When triclinic BaNi2Cl6 [P-1] is calculated with r²SCAN+U, the calculated direct band gap is 3.35 eV.